First-principles data

formula; space group; case; functional; remark; formation energy [eV]
Ga2AlSb3; P63mc; neutral Al vacancy, 36-atom cell, from the pure elements; DFT-r2SCAN; doubtful; 2.63